Task: estimate the r2SCAN+rVV10 result for a short-circuited metal-ferroelectric-metal capacitor of P4mm BaTiO₃(001) with SrO-terminated SrMoO₃(001) as the metal (17 cation planes thick, ending in TiO2, cubic perovskite SrMoO3 strained to fit the film, abrupt single-domain model, planes counted from the interface that the polarization points away from) (remark: not checked against measurements).
Answer: avg. cation Bader charge, cation plane no. 7 2.30 e, avg. cation Bader charge, cation plane no. 8 1.56 e, avg. cation Bader charge, cation plane no. 9 2.30 e, avg. cation Bader charge, cation plane no. 10 1.56 e, avg. cation Bader charge, cation plane no. 11 2.29 e and avg. cation Bader charge, cation plane no. 12 1.56 e

Q: What does r2SCAN+rVV10 give for the reaction MoCl5 → MoCl4* + Cl* at a full inhibitor layer of 3-hexyne (bound by hexyne → C6H9* + ½ H2; 3.2 per nm²) on bare Ru(0001) (1.57 nm² cell) (remark: an unconfirmed saddle)?
A: The net Bader charge of the reacting Ru atom at the TS is 0.21 e, the net Bader charge of the reacting Mo atom at the TS is 1.82 e and the net Bader charge of the reacting Cl atom at the TS is -0.63 e.

Task: estimate the DFT-r2SCAN result for an unsupported Ø 0.44 nm nanowire with [111] axial orientation, made of Ir (iridium) (Fm3̄m) (7 atoms per repeat, 300 K, current along the wire) (remark: not checked against measurements; magnetic here, unlike the bulk, perhaps spuriously; another spin state competes).
Answer: conductance in the ballistic limit (Fermi energy shifted by -0.2 eV) 1.00 G₀, conductance in the ballistic limit (Fermi energy shifted by -0.1 eV) 0.658 G₀, conductance in the ballistic limit (Fermi energy shifted by +0.1 eV) 0.886 G₀ and conductance in the ballistic limit (Fermi energy shifted by +0.2 eV) 1.38 G₀

Task: estimate the DFT-r2SCAN result for an In atom (neighbours O at 2.13, 2.17, 2.18 and 2.18 Å; nearest metal Zn at 3.11 Å; 2.03 Å from the defect) with the most spin in its sphere at an O vacancy holding one H (charge 0; as H on metal; the missing O was bonded to 2 In and 1 Zn; nearest metals In at 2.0 Å, In at 2.0 Å, Zn at 3.0 Å, Zn at 3.3 Å and In at 3.7 Å) in a-InZnO (In:Zn = 2:1) (remark: a learned potential made the glass; it may ionize in a larger cell; this form is never the stable one in HSE06).
Answer: atomic s spin population ρs in the PAW sphere 0.143 electrons, p-electron spin moment of the atom within its PAW sphere 0.089 electrons and on-site d spin population (PAW sphere) 0.002 electrons

Task: estimate the B2GP-PLYP-D3(BJ)//ωB97X-D3(BJ) result for the process WOS₂(g) + e⁻ → WS₂(g) + O⁺(g) + 2e⁻ (remark: not checked against measurements; a ground state's spin is unsure).
Answer: thermochemical threshold at 0 K 20.44 eV

Task: estimate the LAK with a full core hole on r2SCAN geometries result for the O atom (of those within 4 Å) whose 1s level changes most at an O vacancy (charge 0) in low-density amorphous InGaZnO₄ (5.24 g/cm³) (remark: such values missed their lab check; a learned potential made the glass; some sites include a lasting rearrangement of the glass).
Answer: mean of 17 site-resolved O K-edge NEXAFS onsets (threshold of 0.25 Mb, spectra broadened by 1 eV and calibrated to the experimental peak of ZnO) 531.66 eV, O K-edge XANES onset energy (minimum across 17 sites, 0.25 Mb cross-section criterion, 1 eV broadening, energy scale aligned with the measured ZnO peak) 530.40 eV, oxygen K-edge X-ray absorption threshold, highest of 17 sites, taken where the cross section reaches 0.25 Mb with 1 eV broadening and calibration against the measured peak of ZnO 532.26 eV, site-to-site variation in the oxygen K-edge onset (1σ, 17 sites) 0.55 eV, onset energy of oxygen K-shell absorption (0.25 Mb crossing, 1 eV spectral broadening, calibrated with the measured ZnO peak, average of the 4 atoms with bonds to 1 In and 2 Ga) 531.78 eV and average K-edge X-ray absorption threshold of the 3 oxygen sites bound to 1 In, 1 Ga and 1 Zn, taken where the cross section reaches 0.25 Mb with 1 eV broadening and calibration against the measured peak of ZnO 531.54 eV

Task: estimate the r2SCAN+rVV10 result for a top Ga atom (originally bonded to 3 F and 2 O) carrying 3 HCOO (the surface has 3 F fewer) on fluorinated β-Ga2O3(010), with 11.6 F per nm² (1.37 nm² cell) (remark: a state may be metastable; the surface is metastable, as it has a lower form).
Answer: Bader charge of the Ga atom 2.10 e, summed ligand Bader charge -1.95 e, outward displacement of the Ga atom 0.18 Å, shortest Ga-surface bond distance, d_min 1.88 Å and number of surface atoms still bonded to the Ga atom 3

Task: estimate the LAK on r2SCAN geometries result for an O atom (bonded to 1 In, 1 Ga and 1 Zn; 3.66 Å from the defect) at interstitial H (charge -1; as H on metal; nearest metals Zn at 1.8 Å, In at 1.9 Å, Ga at 2.7 Å, In at 3.2 Å and Ga at 3.2 Å) in a-In–Ga–Zn–O with cation ratio In:Ga:Zn = 1:3:2 (remark: such values missed their lab check; a learned potential made the glass; usually not the lowest form at this charge).
Answer: ¹⁷O quadrupolar coupling constant C_Q 4.93 MHz

Task: estimate the HSE06 + Boltzmann transport with a constant mean free path result for MAX-phase Ti₂GaN (r2SCAN structure) (remark: the same calculation in r2SCAN missed its lab check).
Answer: low-field ordinary Hall constant at 295 K for a field applied along the a direction (positive if hole-like) -2.77 ×10⁻¹⁰ m³/C, weak-field ordinary Hall constant at 295 K for a c-axis field (positive if hole-like) -4.24 ×10⁻¹⁰ m³/C and ordinary ⟨RH⟩ (295 K, B → 0, orientation average) -3.26 ×10⁻¹⁰ m³/C

Q: What does PBEsol ΔSCF on r2SCAN+rVV10 geometries give for a C atom (in C2H6In; bonded to 3 H and In; one of 2 alike) of reacted InMe3 (split into C2H6In (on F) and CH3 (on Hf)) on monoclinic HfO₂(1̄11) fluorinated to 18.3 F atoms/nm² (coverage 0.76 per nm²) (remark: not checked against measurements; the surface is metastable, as it has a lower form; other products may be lower)?
A: The C 1s core-level shift relative to C bonded to 3 H and In in gas-phase InMe3 is 1.02 eV.

Task: estimate the DFT-r2SCAN result for an O atom (bonded to 3 In and 1 Zn; 3.52 Å from the defect) at an O vacancy (charge +2; the missing O was bonded to 3 In and 1 Zn; nearest metals Zn at 2.1 Å, In at 2.2 Å, In at 2.3 Å, In at 2.3 Å and Ga at 3.4 Å) in a-In–Ga–Zn–O with cation ratio In:Ga:Zn = 10:1:1 (remark: not checked against measurements; a learned potential made the glass; without the cell's charged background, about 0.2 eV higher per unit of positive charge; with the core hole its sign may differ).
Answer: O 1s XPS binding energy shift (initial-state approximation) referenced to the mean of all O sites in the defect-free film 0.11 eV and initial-state contribution to the O 1s binding energy shift, referenced to the same atom with no defect present -0.06 eV

Q: What does HSE06 (relaxed in HSE06) give for O-site vacancy in 1:1 Ga:Zn amorphous oxide (cation atomic ratio) (32 sampled sites that can trap electrons, Fermi level at the conduction band minimum) (remark: a learned potential made the glass; not checked against measurements)?
A: The percentage of sites with q = 0 as the lowest-energy charge state is 88 % and the percentage of sites with q = +2 as the lowest-energy charge state is 12 %.

Task: estimate the DFT-r2SCAN result for the H-C pair (Hᵢ–C_{Si}) in diamond cubic silicon (charge 0, C3v symmetry, atom: the defect's C, with 1 H and 3 Si as neighbours).
Answer: Einstein wavenumber ν̃_E in the stiffest direction with the remaining atoms held fixed 835 cm^-1, single-atom vibrational frequency along the axis of intermediate stiffness with all other atoms frozen 618 cm^-1 and lowest vibrational wavenumber from the single-atom partial Hessian (all other atoms frozen) 611 cm^-1

Q: What does DFT-r2SCAN give for interstitial C solute atom at the Σ27 asymmetric grain boundary of bcc Mo, (1 4̄ 1)/(1̄1 4̄ 5), 35.4° (site ranked 57 of 67 from the most stable by a learned potential, 0.79 solute atoms per nm²)?
A: The nearest-neighbor C-Mo distance (shortest) is 1.98 Å, the carbon solute charge by Bader partitioning is -1.52 e and the V_Vor of solute C is 9.5 Å3.

Q: What does PBE0-D4//rev-vdW-DF2 give for solid Ru(C5H4F)2 (C5H4F has SMILES Fc1cc[cH-]c1) (molecular crystal, space group P21/c, 4 formula units per primitive cell, hypothetical packing copied from the Fe analogue) (remark: the same calculation in rev-vdW-DF2 missed its lab check on differences between like compounds; melting and decomposition are ignored; this method overstates metal-organics' vapor pressures, on average over tenfold)?
A: The decadic logarithm of the saturation pressure p_sat in Pa at 25 °C is 2.0, the decadic logarithm of the saturation pressure p_sat in Pa at 75 °C is 4.0, the decadic logarithm of the saturation pressure p_sat in Pa at 125 °C is 5.4 and the sublimation temperature at 1 Torr vapor pressure is 301 K.

Q: What does a collision-limit estimate on PBE0-D3(BJ) give for the gas-phase reaction ZrCp(OH)3 → ZrCp(OH)2 + OH (remark: not checked against measurements)?
A: The upper bound on log10(k∞/s⁻¹) at 200 °C is -36.1, the upper bound on log10(k∞/s⁻¹) at 300 °C is -27.1 and the upper bound on log10(k∞/s⁻¹) at 400 °C is -20.7.